DFT results

Compound	Symmetry	System	Theory	Remark	Result
Ir2PtGe4	C2/m	(001) surface, 16.9 Å film	PBEsol	-	surface energy γ 1.50 J/m2
CdHgZn3Se5	Imm2	(100) surface, 8.2 Å film	HSE03	-	calculated band gap 1.91 eV
MgRb2Se4Zn2	C2/m, monoclinic	-	PET-OMat-S (machine-learned potential)	-	lowest optical-branch frequency at the BZ center (negative for an imaginary mode) 18.86 1/cm
Al4AsGa6P8Sb	Pm, monoclinic	-	mBEEF	doubtful: it includes the strain energy of another functional's geometry	formation energy per atom -0.52 eV per atom